DFT results

| crystal | case | theory | remark | ¹⁷O quadrupolar coupling constant C_Q [MHz] |
|---|---|---|---|---|
| amorphous InGaZnO4 with a low mass density of 5.24 g cm⁻³ | O atom (bonded to 1 In, 1 Ga and 1 Zn; 3.23 Å from the defect) at interstitial H (charge -1; as a hydroxyl; nearest metals Zn at 2.5 Å, In at 2.7 Å, In at 2.9 Å, Zn at 3.0 Å and In at 3.4 Å) | HSE06 on r2SCAN geometries | such values missed their lab check; a learned potential made the glass; the structure isn't a minimum in HSE06; it may ionize in a larger cell; metals trap two of the electrons, and in HSE06 such forms are almost never as stable as charge +1 | -2.47 |